DFT results

Crystal & Space group & Theory & Result \\
\hline
Nd3BiO4Cl4 & Pmm2 & r2SCAN, with self-interaction removed & hole self-trapping energy 0.33 eV \\
TlGaF4 & #15 & r2SCAN+rVV10 & hole self-trapping energy 0.99 eV; depth of the self-trapped hole's level 2.44 eV; hole hopping barrier 0.17 eV \\
SiPoO4 & I41/amd & r²SCAN & hole self-trapping energy 0.34 eV; depth of the self-trapped hole's level 1.96 eV \\
GaAl3O6 & R3 & r2SCAN+rVV10 & hole self-trapping energy 0.80 eV; depth of the self-trapped hole's level 2.30 eV \\
RbMgScF6 & F-43m & r²SCAN & hole self-trapping energy 1.46 eV; depth of the self-trapped hole's level 3.35 eV \\
TlSbO3 & #162 & r2SCAN+rVV10 & hole self-trapping energy 0.44 eV; depth of the self-trapped hole's level 1.43 eV \\
KMgCl3 & #221 & r2SCAN+rVV10 & hole self-trapping energy 0.99 eV; depth of the self-trapped hole's level 2.88 eV \\
rock-salt KCl & Fm-3m & r2SCAN+rVV10 & hole self-trapping energy 0.80 eV; depth of the self-trapped hole's level 2.84 eV; hole hopping barrier 0.24 eV \\
cristobalite-like BPO4 & - & r²SCAN & hole self-trapping energy 1.02 eV; depth of the self-trapped hole's level 2.60 eV \\
rhombohedral LaOF & #166 & r2SCAN+rVV10 & hole self-trapping energy 0.58 eV; depth of the self-trapped hole's level 1.99 eV; hole hopping barrier 0.11 eV \\
Sc6WO12 & #148 & r²SCAN & hole self-trapping energy 0.60 eV; depth of the self-trapped hole's level 1.91 eV \\
AlHF2 & #9 & r²SCAN & hole self-trapping energy 1.36 eV; depth of the self-trapped hole's level 4.26 eV \\
bridgmanite (MgSiO3) & Pnma & r²SCAN & hole self-trapping energy 0.85 eV; depth of the self-trapped hole's level 2.35 eV \\
YSc(PO4)2 & #119 & r²SCAN & hole self-trapping energy 0.56 eV; depth of the self-trapped hole's level 1.74 eV \\
Li2CaO2 & #164 & r²SCAN & hole self-trapping energy 0.40 eV; depth of the self-trapped hole's level 1.37 eV \\
tuite (Ca3(PO4)2) & - & r²SCAN & hole self-trapping energy 0.98 eV; depth of the self-trapped hole's level 2.54 eV \\